Calculated properties

| Formula | Space group | System | Functional | Remark | Result |
|---|---|---|---|---|---|
| YGaSi2 | P4/mmm, no. 123 | with the lattice vectors of YGaAl2 | r2SCAN+rVV10 | - | calculated band gap 0.0 eV |
| Ag3Tl2BiO6 | C2/m, no. 12 | under biaxial strain of +0.8% in the (100) plane | DFT (PBEsol) | - | E_strain 0.674 meV per atom; direction-averaged in-plane stress σip (positive for tension) 0.811 GPa |
| Mg3ZnSTe3 | R3m | - | DFT (PBEsol) | - | atomic volume 29 Å3/atom |
| CuCNSe | P63mc, no. 186 | with the lattice vectors of CuCNS | DFT (r2SCAN) | - | ⟨dNN⟩ 1.483 angstrom; average first-shell bond length around the Se site 1.790 angstrom |
| NaAgIn2S2Te2 | C2, no. 5 | - | MACE-MPA-0+D3(BJ) (machine-learned potential) | - | lowest optical-branch frequency at the BZ center (negative for an imaginary mode) 31.98 cm-1 |
| Hg2Zn3SSe4 | R3m, no. 160 | - | DFT (PBEsol) | - | atomic volume 24 Å3/atom |
| Cd3ZnSTe3 | R3m, no. 160 | under biaxial strain of -1.5% in the (11-20) plane | hybrid DFT (HSE06) | - | atomic volume 31 Å3/atom |
| YSH | P-6m2 | +0.8% biaxial strain in the (11-20) plane | hybrid DFT (HSE06) | - | calculated band gap 2.6 eV |
| RuNO2F6 | Cmmm, no. 65 | - | r2SCAN+D3(BJ) | without LO-TO splitting | highest Γ-point phonon frequency 2451 cm-1 |
| chalcopyrite ZnGeAs2 | I-42d | -3% uniaxial strain along [100], other dimensions held | DFT (PBEsol) | - | lowest optical-branch frequency at the BZ center (negative for an imaginary mode) 62.29 cm-1 |
| PdAgSn4 | P4/mmm, no. 123 | - | MACE-MPA-0 (machine-learned potential) | without LO-TO splitting | highest Γ-point phonon frequency 131 cm-1 |
| CdZn2HgSTe3 | Amm2, no. 38 | - | PET-OMat-S (machine-learned potential) | - | bulk modulus B0 41 GPa |
| Ta5W | P-3m1, no. 164 | at a pressure of 4 GPa | DFT (PBEsol) | without LO-TO splitting | highest Γ-point phonon frequency 185 cm-1 |
| HfVSe2Te2 | P-3m1, no. 164 | - | DFT-LDA | - | net magnetic moment μ 0.2 μB per atom |
| RuPdInGa | Pmmm, no. 47 | - | DFT (PBEsol) | - | formation energy per atom -0.3 eV atom⁻¹ |
| pyrochlore Lu2Zr2O7 | Fd-3m | - | HSE06+BSE | - | refractive index n at 589 nm with electron-hole interaction 2.109 |